Relaxed structures from a DFT study of an O vacancy near the interface of orthorhombic HfO2(100) on amorphous Al2O3

They can include metastable forms and reference structures, such as a clean host or a free molecule. Learned potentials proposed many of the starting structures, and made any amorphous part.

A periodic cell (Al108Hf100O361, charge -2), relaxed in HSE06:
569
Lattice="11.312 11.2991 0 -11.2096 11.2991 0 0 0 24.4026" pbc="T T T"
O 7.164 15.284 0.038
O -7.66 8.153 0.109
O 3.6 8.182 0.095
O 7.501 8.628 0.084
O -3.78 8.673 0.102
O -6.766 10.73 0.09
O -5.034 12.899 0.106
O 6.255 12.92 0.091
O -4.125 15.265 0.055
O 1.376 3.398 0.163
O -2.66 6.112 0.168
O 4.465 10.777 0.151
O 1.453 14.642 0.23
O -6.551 15.751 0.207
O 4.746 15.802 0.214
O -2.611 17.381 0.168
O -1.22 10.008 0.389
O -1.159 21.323 0.38
O -0.163 6.476 0.507
O 1.719 10.868 0.548
O -9.441 10.96 0.514
O -2.298 13.481 0.465
O 9.005 13.497 0.491
O -0.106 17.733 0.51
Hf 6.346 11.1 0.935
Hf 4.095 6.396 1.041
Hf -4.864 11.08 0.957
Hf 4.189 17.676 1.05
Hf -2.417 4.263 1.148
Hf -9.316 12.961 1.129
Hf 2.023 12.838 1.205
Hf -2.381 15.532 1.152
Hf -0.151 19.58 1.219
Hf -0.08 8.281 1.326
Hf 1.083 5.092 1.4
Hf 1.13 16.313 1.423
Hf -3.708 7.228 1.511
Hf -8.019 9.705 1.462
Hf -1.371 11.914 1.513
Hf 9.873 11.906 1.546
Hf -5.701 14.357 1.458
Hf 5.596 14.386 1.454
Hf -3.714 18.467 1.49
Hf 3.118 9.622 1.582
O -7.453 13.097 1.816
O 3.905 13.268 1.795
O 8.122 10.888 1.942
O -3.122 10.89 1.979
O -0.646 4.075 2.085
O -0.618 15.362 2.096
O 1.585 19.881 2.071
O 5.916 6.046 2.171
O -5.336 6.188 2.219
O -1.827 7.936 2.427
O 0.383 12.55 2.384
O -1.804 19.201 2.388
O 0.42 1.139 2.477
O 2.794 5.587 2.514
O -6.179 10.187 2.458
O 5.009 10.208 2.529
O 2.856 16.934 2.514
O 3.968 7.85 2.61
O -3.918 14.701 2.552
O 7.377 14.735 2.562
O -7.405 7.976 2.715
O -5.17 12.504 2.685
O 6.134 12.524 2.671
O 1.621 3.375 2.765
O -2.904 5.675 2.782
O -0.669 10.235 2.817
O 1.682 14.694 2.823
O -2.876 16.95 2.787
O 2.61 11.401 2.87
O -0.702 21.548 2.862
O 0.369 6.514 3.031
O -4.159 8.528 3.131
O 7.037 8.506 3.071
O -8.611 10.891 3.132
O 0.444 17.705 3.097
O -1.871 13.051 3.203
O 9.429 13.065 3.203
O 4.965 15.279 3.241
O -6.339 15.192 3.251
Hf 8.722 9.601 3.647
Hf 2.133 7.515 3.655
Hf -2.439 9.649 3.691
Hf -6.884 11.95 3.706
Hf 4.414 12 3.665
Hf -0.155 2.889 3.755
Hf -4.666 5.137 3.848
Hf -0.103 14.126 3.76
Hf -4.651 16.406 3.843
Hf 2.168 18.705 3.762
Hf 0.989 10.609 3.977
Hf 3.044 4.102 4.102
Hf -1.4 6.381 4.066
Hf -5.938 8.631 4.078
Hf 5.235 8.67 4.061
Hf -10.466 10.851 4.093
Hf -3.685 13.131 4.06
Hf 7.601 13.157 4.074
Hf 3.134 15.383 4.111
Hf -1.357 17.624 4.059
O -1.295 4.323 4.649
O -3.573 11.062 4.632
O 7.718 11.076 4.62
O -8.052 13.312 4.631
O 1.006 20.118 4.65
O -5.823 6.597 4.701
O 5.431 6.58 4.677
O 0.811 8.676 4.67
O 3.303 13.366 4.676
O -1.234 15.606 4.669
O 0.156 1.297 5.111
O 2.395 5.846 5.117
O -2.111 8.088 5.096
O -6.587 10.373 5.103
O 4.669 10.431 5.124
O 0.241 12.57 5.099
O 2.462 17.126 5.115
O -2.026 19.383 5.053
O -4.295 14.83 5.178
O 6.976 14.854 5.176
O -5.439 12.6 5.349
O 5.877 12.621 5.347
O 1.297 3.55 5.376
O -3.201 5.822 5.362
O -7.719 8.104 5.356
O 3.571 8.105 5.354
O -0.947 10.31 5.386
O 1.375 14.838 5.403
O -3.144 17.109 5.36
O -0.849 21.637 5.436
O -0.256 6.516 5.848
O -4.7 8.829 5.828
O 6.584 8.845 5.776
O 2.104 11.006 5.757
O -9.185 11.057 5.837
O -2.4 13.323 5.817
O 8.865 13.338 5.823
O -6.9 15.587 5.844
O -0.135 17.848 5.811
O 4.386 15.617 5.861
Hf 6.487 10.872 6.349
Hf 1.985 13.058 6.328
Hf -2.543 4.089 6.383
Hf 4.196 6.345 6.353
Hf -0.325 8.593 6.392
Hf -4.772 10.865 6.365
Hf -9.266 13.091 6.371
Hf -2.494 15.366 6.376
Hf 4.261 17.656 6.384
Hf -0.247 19.894 6.371
Hf -1.229 11.899 6.647
Hf 0.968 5.142 6.692
Hf -3.537 7.4 6.699
Hf -8.013 9.667 6.722
Hf 3.271 9.656 6.718
Hf 9.993 11.913 6.707
Hf -5.739 14.165 6.722
Hf 5.515 14.167 6.723
Hf 1.014 16.417 6.707
Hf -3.494 18.698 6.675
O 6.044 6.237 7.242
O -0.724 3.962 7.295
O -5.215 6.242 7.26
O 1.528 8.552 7.282
O -2.975 10.774 7.296
O 8.283 10.78 7.3
O -7.448 13.002 7.295
O 3.814 12.99 7.294
O -0.678 15.272 7.302
O 1.575 19.852 7.293
O 0.464 1.117 7.718
O 2.736 5.652 7.704
O 0.532 12.4 7.707
O -3.966 14.702 7.745
O 7.292 14.708 7.744
O 2.781 16.952 7.697
O -1.722 19.228 7.73
O -1.781 7.926 7.768
O -6.223 10.176 7.782
O 5.059 10.167 7.784
O 1.614 3.378 8.017
O -2.844 5.647 7.965
O -7.374 7.926 7.976
O 3.893 7.924 7.967
O -0.642 10.161 7.99
O -5.083 12.445 8.005
O 6.178 12.447 8.007
O 1.658 14.675 8.031
O -2.794 16.947 7.959
O -0.597 21.456 8.013
O 0.391 6.27 8.449
O 7.156 8.475 8.443
O 0.44 17.569 8.447
O -4.108 8.488 8.461
O -8.567 10.76 8.499
O 2.699 10.757 8.478
O -1.823 13.046 8.463
O 9.428 13.052 8.482
O -6.312 15.257 8.483
O 4.946 15.255 8.492
Hf -0.19 2.853 9.007
Hf -4.66 5.131 8.984
Hf 2.12 7.361 8.966
Hf -2.433 9.683 9.034
Hf 8.822 9.67 9.037
Hf -6.834 11.878 9.014
Hf 4.427 11.877 9.005
Hf -0.143 14.141 9.004
Hf -4.607 16.434 8.974
Hf 2.168 18.656 8.976
Hf 3.089 4.003 9.334
Hf -1.416 6.366 9.331
Hf -10.433 10.769 9.28
Hf 0.833 10.769 9.268
Hf 3.136 15.291 9.34
Hf -1.368 17.659 9.32
Hf -5.895 8.544 9.382
Hf 5.369 8.543 9.374
Hf -3.622 13.137 9.382
Hf 7.625 13.138 9.394
O -5.912 6.501 9.821
O 5.351 6.5 9.815
O 0.937 8.764 9.905
O -8.022 13.259 9.918
O 3.245 13.254 9.924
O 0.993 20.063 9.913
O -1.231 4.337 9.984
O -3.573 11.113 9.958
O 7.692 11.112 9.957
O -1.174 15.634 9.983
O 2.437 5.725 10.222
O 2.489 17.019 10.221
O 0.192 1.195 10.281
O 0.252 12.491 10.274
O -4.221 14.872 10.328
O 7.034 14.874 10.337
O -2.003 8.095 10.398
O -1.946 19.387 10.386
O -3.233 5.856 10.517
O -6.537 10.307 10.489
O 4.727 10.304 10.486
O -3.181 17.154 10.513
O -7.751 8.036 10.637
O 3.512 8.037 10.629
O -0.987 10.389 10.59
O 10.272 10.384 10.601
O 1.303 3.469 10.684
O -5.494 12.634 10.678
O 5.771 12.633 10.68
O 1.359 14.762 10.695
O -4.541 8.85 11.013
O 6.734 8.851 10.998
O -2.359 13.319 11.146
O -0.198 6.588 11.173
O -9.165 10.887 11.182
O 2.1 10.882 11.172
O 8.894 13.32 11.157
O -6.875 15.53 11.213
O 4.384 15.528 11.221
O -0.145 17.885 11.173
Hf -9.337 12.864 11.483
Hf 1.926 12.859 11.485
Hf -2.667 4.139 11.621
Hf 4.083 6.263 11.594
Hf -0.25 8.712 11.614
Hf -2.615 15.437 11.615
Hf 4.132 17.559 11.598
Hf -0.197 20.006 11.617
Hf -4.77 10.817 11.667
Hf 6.493 10.816 11.666
Hf 0.796 5.033 11.869
Hf -3.425 7.382 11.935
Hf 0.845 16.328 11.872
Hf -3.371 18.679 11.932
Hf -7.883 9.514 12.089
Hf 3.38 9.513 12.084
Hf -1.235 11.907 12.133
Hf 10.027 11.906 12.133
Hf -5.891 14.028 12.175
Hf 5.368 14.026 12.181
O -5.382 6.776 12.337
O 5.881 6.784 12.331
O -0.855 4.091 12.635
O -0.807 15.388 12.637
O 2.356 5.899 12.707
O -2.866 10.631 12.664
O 8.394 10.633 12.666
O -7.81 13.26 12.725
O 3.45 13.255 12.731
O 2.404 17.199 12.707
O 1.489 8.499 12.761
O 1.539 19.798 12.766
O 0.402 1.625 12.897
O 0.453 12.922 12.896
O -4.122 14.678 12.936
O 7.136 14.681 12.941
O -2.958 5.678 13.073
O -1.622 8.053 13.091
O -0.203 10.304 13.077
O -2.908 16.977 13.07
O -1.569 19.35 13.091
O -0.156 21.602 13.084
O -6.073 9.783 13.171
O 5.192 9.779 13.165
O -5.115 12.223 13.169
O 6.146 12.22 13.171
O -7.458 7.685 13.399
O 3.804 7.685 13.394
O -3.901 8.21 13.812
O 7.362 8.215 13.807
O -1.86 1.937 13.888
Al -0.329 2.952 13.919
O 1.366 3.856 13.874
Al -5.654 7.748 13.875
Al 5.609 7.755 13.87
O -8.412 10.402 13.877
O 2.852 10.404 13.872
O -1.808 13.231 13.884
Al -0.278 14.248 13.919
O 1.415 15.153 13.874
Al 2.102 7.136 14.013
Al -2.617 9.468 14.037
Al 8.647 9.471 14.037
Al 2.152 18.431 14.018
O -6.808 15.06 14.12
O 4.451 15.055 14.127
Al 1.184 9.876 14.161
Al -8.332 14.169 14.157
Al 2.926 14.167 14.16
Al 1.233 21.172 14.164
Al -3.311 14.001 14.324
Al 7.948 14.003 14.328
O 0.312 6.338 14.433
O 0.362 17.633 14.437
Al -3.6 5.701 14.715
Al -1.128 7.319 14.698
Al -3.545 16.996 14.713
Al -1.075 18.617 14.699
O -5.351 6.04 14.787
O 5.915 6.043 14.781
Al -4.843 11.62 14.791
Al 6.421 11.621 14.793
Al -7.065 9.908 14.974
Al 4.195 9.912 14.975
Al 4.46 5.134 15.177
O -3.514 10.502 15.222
O 7.751 10.504 15.225
Al 4.505 16.43 15.185
O 2.751 5.792 15.327
O 1.577 8.391 15.262
O 2.799 17.087 15.329
O 1.626 19.686 15.266
O -3.183 4.105 15.397
Al 0.971 4.936 15.372
O -1.264 9.01 15.361
O -3.124 15.402 15.395
Al 1.023 16.231 15.376
O -1.212 20.308 15.364
O -6.021 8.48 15.468
O 5.241 8.482 15.466
O -4.236 13.094 15.458
O 7.022 13.096 15.462
O -8.901 13.4 15.531
O 2.352 13.401 15.535
O -0.484 3.833 15.567
O -10.499 10.935 15.605
O 0.761 10.936 15.603
O -0.431 15.125 15.57
O -2.373 6.568 15.706
O -2.324 17.869 15.705
O -6.219 11.283 15.773
O 5.044 11.284 15.773
O -8.037 9.902 16.499
O 3.222 9.911 16.497
Al -9.581 12.198 16.491
Al 1.674 12.199 16.497
Al -1.911 3.944 16.645
Al -0.294 9.918 16.554
Al -1.858 15.235 16.649
Al -0.24 21.215 16.556
O 4.421 4.86 16.93
Al 2.203 8.61 16.919
Al -3.092 10.25 16.915
Al 8.17 10.252 16.919
O 4.468 16.153 16.94
Al 2.257 19.901 16.922
Al -5.179 8.102 16.976
Al 6.083 8.105 16.976
O 1.16 5.216 17.193
Al -3.91 13.271 17.15
Al 7.35 13.274 17.153
O 1.211 16.509 17.202
O -2.217 2.296 17.284
O -3.445 8.581 17.29
O 7.817 8.583 17.294
O -2.167 13.589 17.294
O -4.644 6.421 17.414
O -1.499 10.832 17.41
O 9.765 10.833 17.415
O -4.589 17.721 17.414
Al 2.91 5.646 17.451
Al -6.937 10.963 17.461
Al 4.323 10.969 17.463
Al 2.959 16.933 17.473
Al -2.735 6.848 17.637
Al -2.683 18.145 17.631
O 0.441 1.355 17.744
O 3.093 7.363 17.74
O -3.964 11.578 17.708
O 7.304 11.583 17.715
O 3.143 18.653 17.749
O 0.72 9.143 17.784
O -8.434 11.946 17.828
O 2.825 11.951 17.831
O 0.486 12.649 17.752
O 0.773 20.441 17.786
O -5.937 9.385 17.902
O 5.324 9.391 17.899
O -4.794 14.501 17.859
O 6.465 14.495 17.875
Al -5.302 16.129 17.895
Al 5.96 16.128 17.897
O -2.287 5.053 17.963
O -2.224 16.353 17.963
O -0.973 7.14 18.221
Al 10.092 12.448 18.249
O -0.924 18.443 18.224
Al -1.175 12.438 18.268
Al 0.211 5.842 18.561
Al 0.255 17.139 18.565
O -6.183 11.587 18.99
O 5.08 11.594 18.992
Al -9.583 12.389 19.146
Al 1.676 12.391 19.152
O 3.097 5.336 19.271
Al 0.04 8.319 19.279
O 3.147 16.629 19.297
Al 0.092 19.618 19.279
Al -4.347 11.415 19.423
Al 6.913 11.417 19.429
O 1.213 6.989 19.452
O 1.262 18.285 19.455
Al -6.274 9.209 19.594
Al 4.985 9.208 19.589
O 1.67 2.846 19.709
O -3.304 6.784 19.696
Al 3.049 7.231 19.738
O 1.723 14.148 19.718
O -5.387 16.217 19.658
O 5.878 16.222 19.659
O -3.252 18.076 19.705
Al 3.099 18.525 19.746
O -1.095 2.131 19.773
O -0.444 4.74 19.762
O -6.284 7.467 19.844
O 4.98 7.466 19.836
O -8.051 9.178 19.824
O 3.208 9.183 19.82
O -1.04 13.44 19.782
O -0.392 16.043 19.776
Al -2.254 5.13 19.939
O -2.423 11.505 19.91
O 8.826 11.498 19.933
Al -2.2 16.431 19.946
O -10.739 11.143 19.956
O 0.52 11.141 19.959
O -1.481 8.873 20.105
O -1.425 20.171 20.121
Al 3.046 3.875 20.213
Al 3.092 15.169 20.249
O -3.18 3.695 20.288
Al -4.974 6.443 20.32
Al 6.282 6.436 20.324
O -4.848 9.995 20.335
O 6.411 9.992 20.33
O -4.418 12.92 20.338
O -6.777 14.122 20.312
O 4.485 14.121 20.324
O -3.133 15.003 20.292
Al 0.095 3.213 20.404
Al -6.794 12.372 20.431
Al 4.464 12.37 20.438
O 6.84 12.918 20.356
Al 0.152 14.516 20.42
O -8.474 11.856 20.49
O 2.785 11.855 20.493
Al -4.963 14.667 20.477
Al 6.298 14.668 20.467
Al -1.049 10.541 20.647
Al -2.638 13.293 20.614
Al 8.624 13.285 20.62
Al -9.215 10.211 20.733
Al 2.042 10.21 20.739
Al 10.213 10.549 20.65
O 0.812 8.91 20.968
O 0.867 20.211 20.959
Al -2.386 7.673 21.141
Al -2.337 18.969 21.14
O -1.992 5.96 21.553
O -1.931 17.267 21.563
O 3.026 7.16 21.767
O 3.073 18.448 21.787
O 2.512 4.284 21.899
O -6.232 11.602 21.946
O 2.567 15.558 21.948
O -3.555 8.701 22.021
O 7.707 8.694 22.014
O 5.027 11.591 21.952
O 0.227 2.764 22.108
O -4.863 6.252 22.054
Al -4.949 10.27 22.095
Al 6.309 10.259 22.087
O 0.288 14.065 22.121
O -4.823 17.532 22.058
O -4.998 14.798 22.28
O 6.264 14.822 22.271
O 0.465 6.32 22.41
Al 0.274 8.074 22.409
O -8.498 10.075 22.405
O 2.754 10.07 22.41
O -1.021 10.503 22.392
O 10.244 10.54 22.398
O -2.503 13.358 22.374
O 8.767 13.365 22.386
O 0.522 17.619 22.422
Al 0.329 19.373 22.395
O -5.994 8.874 22.52
O 5.268 8.871 22.516
Al 2.127 5.889 22.607
Al 2.181 17.171 22.641
O -1.445 7.951 22.838
Al -7.689 8.529 22.789
Al 3.57 8.532 22.793
Al 1.798 2.989 22.905
O -1.382 19.26 22.875
Al 1.844 14.251 22.966
Al -4.702 7.771 23.094
Al 6.552 7.755 23.09
Al -7.577 11.446 23.107
Al 3.693 11.42 23.122
Al -1.242 5.999 23.283
Al -1.186 17.271 23.294
Al -1.104 2.478 23.413
Al -2.441 9.543 23.411
Al 8.802 9.54 23.405
O -3.857 10.85 23.388
O 7.385 10.831 23.396
O -8.48 12.91 23.391
O 2.765 12.855 23.432
Al -3.923 13.784 23.409
Al -1.059 13.755 23.397
Al 7.334 13.811 23.382
Al -5.201 16.258 23.398
Al 6.09 16.29 23.387
O -1.252 4.228 23.773
Al 0.231 10.606 23.816
O -1.203 15.502 23.776
O 0.867 20.196 23.819
Al 0.308 21.937 23.805
O 0.803 8.849 23.864
O -0.16 1.095 24.216
O -0.148 12.364 24.162
O 2.423 5.8 24.32
O -5.374 6.681 24.304
O 5.865 6.67 24.304
O 2.478 17.106 24.36
